When Cs1 F6 Fr2 Sc1 (I4/m) is calculated with PBEsol, the electron band mass is 0.40 mₑ.
When Ba3S2Te (P-3m1) is calculated with TASK, the electron band mass is 0.43 mₑ.
We ran PBEsol on Ag1 H5 Rb4 (R$\bar{3}$m) and found that its electron band mass is 0.40 mₑ.
We ran r2SCAN on Ag2 Ge1 Hg1 S3 Te1 (Cm) (remark: doubtful: the gap is so narrow that the bands may be inverted) and found that its electron band mass is 0.09 mₑ.
We ran r2SCAN on Hg2Zn2S3Se (R3m) and found that its electron band mass is 0.08 mₑ.
When Li1 S1 Sc1 Se1 (P3m1) is calculated with mBEEF, the electron band mass is 1.17 mₑ.
We ran optB88-vdW on Hg1 Mg1 S4 Zn2 (R3m) and found that its electron band mass is 0.14 mₑ.
When F6 Ir1 Rb1 (R$\bar{3}$m) is calculated with r2SCAN (remark: doubtful), the electron band mass is 6.93 mₑ.
We ran PBEsol on YLu3Ni4Sb4 (P-43m) (remark: doubtful: the gap is so narrow that the bands may be inverted) and found that its electron band mass is 0.71 mₑ.
We ran PBEsol+U+D3(BJ) on Bi1 Mg2 O6 Sb1 (R$\bar{3}$) and found that its electron band mass is 0.82 mₑ.
We ran r2SCAN on In2 S2 Se1 (Immm) and found that its electron band mass is 0.78 mₑ.
We ran OFR2 on AcBr2I (Cmcm) and found that its electron band mass is 0.60 mₑ.